Calculated properties

formula & symmetry & system & theory & remark & result \\
\hline
CaZnAsF & P4/nmm, No. 129 & - & PET-MAD-S 1.6 (machine-learned potential) & - & bulk modulus B0 64 GPa \\
ScPbIO₆ & P312, No. 149 & - & r²SCAN & - & hole effective mass mh* harmonically averaged over directions 0.683 m0 \\
W4MoC5 & Amm2 & - & HSE & - & enthalpy of formation -0.21 eV per atom \\
Nb3Bi & Pm-3n & - & PET-OMAD-S (machine-learned potential) & - & ν_VRH 0.321; aggregate compressional wave velocity VP 4.772 km/s; polycrystalline shear wave velocity 2.450 km/s; Debye temperature ΘD from the average sound velocity 307.6 K \\
SbAsO₄ & I4₁/a, No. 88 & - & HSE & - & D_calc 5.968 g cm⁻³; mean NN distance 1.808 angstrom; cell length a 5.025 angstrom; c 11.49 angstrom; average distance d_avg from Sb to the 8 nearest atoms 2.411 angstrom \\
GeSi₃O₈ & Cmmm, No. 65 & - & r²SCAN & - & cell volume per atom 8.2 Å³/atom \\
Mg₂PbZnSe₄ & I-42m, No. 121 & - & HISS+SOC & - & computed smallest direct gap 2.465 eV; hole effective mass mh* harmonically averaged over directions 0.675 m0 \\
YNi₂Al & P4/mmm, No. 123 & at the lattice parameters of ScNi₂Al & HSE & - & computed E_gap 0.00 eV \\
ZnGa₂SiO₆ & P-3m1, No. 164 & - & r2SCAN+D3(BJ) & - & enthalpy of formation -1.99 eV per atom \\
VFeBi & P6₃/mmc, No. 194 & - & OFR2 & doubtful & electron spin polarization in an energy window around EF 28.38 %; largest on-site spin moment 1.459 Bohr magnetons \\
Sc3AlO & P63/mmc & - & GGA-PBEsol & - & mean density of states in a window of roughly ±0.2 eV centred on EF 1.049 states/eV per atom; Hill shear modulus 65.29 GPa; Hill Young's modulus EH 159.3 GPa; C11 188.3 GPa; C12 51.82 GPa; C13 41.92 GPa \\
NaN3 & R-3m & started as R-3m & optPBE-vdW & - & cell volume per atom 14.7 Å³/atom \\
Y₂SiSe & R-3m, No. 166 & - & r²SCAN & doubtful & phonon-limited basal-plane resistivity at 300 K 31.37 μΩ-cm; ρph(300 K) along c 40.36 μΩ-cm; electron-phonon interaction constant lambda 0.129; electronic mean free path at T = 300 K 19.14 nm \\
LaZr₂Ir₂ & I4/mmm, No. 139 & at 2 gigapascals & r²SCAN & - & volumetric strain -1.457 % \\
YSc₂AlN₄ & R-3m, No. 166 & biaxial ε∥ = -0.8%, (10-10) plane & HSE & - & cell volume per atom 11.2 Å³/atom \\
CdAu₂Al & P4/mmm, No. 123 & - & r2SCAN+SOC & - & cell volume per atom 17.5 Å³/atom \\
PbGe₃ & I-42d, No. 122 & - & v2-sregTM & - & mean density of states in a window of roughly ±0.2 eV centred on EF 0.061 states/eV per atom \\
iron diboride (FeB₂) & P6/mmm, No. 191 & - & GGA-PBEsol & - & mean density of states in a window of roughly ±0.2 eV centred on EF 0.649 states/eV per atom; average Fermi velocity 3.334 10⁵ m/s; electron spin polarization in an energy window around EF -47.17 %; largest on-site spin moment 0.621 Bohr magnetons \\
BaSrC₂O₆ & Pm, No. 6 & - & vdW-DF3-opt2 & - & cell volume per atom 14.4 Å³/atom \\
zinc silicon nitride (ZnSiN₂) & R3m, No. 160 & at the lattice parameters of ZnGeN₂ & r²SCAN & - & computed E_gap 0.69 eV \\
Sn₄GeSe₆ & C2/m, No. 12 & - & GGA-PBEsol & - & enthalpy of formation -0.37 eV per atom \\
Nb11Ru & Immm & - & HSE & - & mean density of states in a window of roughly ±0.4 eV centred on EF 0.888 states/eV per atom \\
OsAu₅ & Cmmm, No. 65 & - & MACE-MPA-0 (machine-learned potential) & - & softest optical mode frequency at q = 0 (negative if unstable) 68.19 1/cm \\
ZnRuGa & Cmcm, No. 63 & - & MACE-MPA-0 (machine-learned potential) & - & bulk modulus B0 110 GPa \\